{"compound": "Ba2SrY2Cu2PtO10", "space_group": "C2/m", "system": "at 600 K", "method": "r²SCAN", "frequency ω at which the normalized cumulative κ_L of 100 nm grains reaches 50% [cm⁻¹]": 72, "frequency ω at which the normalized cumulative κ_L of 100 nm grains reaches 90% [cm⁻¹]": 353}
{"compound": "In2GeTe", "space_group": "I-42d, no. 122", "system": "T/K = 600", "method": "r2SCAN+rVV10", "frequency ω at which the normalized cumulative κ_L of 100 nm grains reaches 50% [cm⁻¹]": 38, "frequency ω at which the normalized cumulative κ_L of 100 nm grains reaches 90% [cm⁻¹]": 91}
{"compound": "Ti3GeO8", "space_group": "C222, no. 21", "system": "T/K = 300", "method": "r²SCAN", "frequency ω at which the normalized cumulative κ_L of 100 nm grains reaches 50% [cm⁻¹]": 118, "frequency ω at which the normalized cumulative κ_L of 100 nm grains reaches 90% [cm⁻¹]": 281}
{"compound": "3R-Lu2CCl2", "system": "T/K = 600", "method": "r2SCAN+rVV10", "frequency ω at which the normalized cumulative κ_L of 100 nm grains reaches 50% [cm⁻¹]": 76, "frequency ω at which the normalized cumulative κ_L of 100 nm grains reaches 90% [cm⁻¹]": 183}
{"compound": "CaBiO5P", "space_group": "P-1, no. 2", "system": "T/K = 600", "method": "r²SCAN", "frequency ω at which the normalized cumulative κ_L of 100 nm grains reaches 50% [cm⁻¹]": 48, "frequency ω at which the normalized cumulative κ_L of 100 nm grains reaches 90% [cm⁻¹]": 327}
{"compound": "Lu2Si2O7", "space_group": "P21/c, no. 14", "system": "T/K = 600", "method": "r²SCAN", "frequency ω at which the normalized cumulative κ_L of 100 nm grains reaches 50% [cm⁻¹]": 65, "frequency ω at which the normalized cumulative κ_L of 100 nm grains reaches 90% [cm⁻¹]": 371}
{"compound": "strontium phosphide (Sr3P4)", "space_group": "Fdd2, no. 43", "system": "T/K = 600", "method": "r2SCAN+rVV10", "frequency ω at which the normalized cumulative κ_L of 100 nm grains reaches 50% [cm⁻¹]": 49, "frequency ω at which the normalized cumulative κ_L of 100 nm grains reaches 90% [cm⁻¹]": 107}
{"compound": "Lu2TiO5", "space_group": "Pnma", "system": "at 600 K", "method": "r²SCAN", "frequency ω at which the normalized cumulative κ_L of 100 nm grains reaches 50% [cm⁻¹]": 63, "frequency ω at which the normalized cumulative κ_L of 100 nm grains reaches 90% [cm⁻¹]": 354}
{"compound": "PdZrF6", "space_group": "P-31c", "system": "at 300 K", "method": "r²SCAN", "frequency ω at which the normalized cumulative κ_L of 100 nm grains reaches 50% [cm⁻¹]": 53, "frequency ω at which the normalized cumulative κ_L of 100 nm grains reaches 90% [cm⁻¹]": 133}
{"compound": "MnGa2MoO6", "space_group": "C2/c", "system": "at 300 K", "method": "r2SCAN+U", "frequency ω at which the normalized cumulative κ_L of 100 nm grains reaches 50% [cm⁻¹]": 83, "frequency ω at which the normalized cumulative κ_L of 100 nm grains reaches 90% [cm⁻¹]": 211}
{"compound": "BSF", "space_group": "P21/m", "system": "at 600 K", "method": "r2SCAN+rVV10", "frequency ω at which the normalized cumulative κ_L of 100 nm grains reaches 50% [cm⁻¹]": 173, "frequency ω at which the normalized cumulative κ_L of 100 nm grains reaches 90% [cm⁻¹]": 403}
{"compound": "magnesium iron fluoride (Mg2FeF6)", "space_group": "P42/mnm, no. 136", "system": "T/K = 300", "method": "r2SCAN+U", "frequency ω at which the normalized cumulative κ_L of 100 nm grains reaches 50% [cm⁻¹]": 113, "frequency ω at which the normalized cumulative κ_L of 100 nm grains reaches 90% [cm⁻¹]": 266}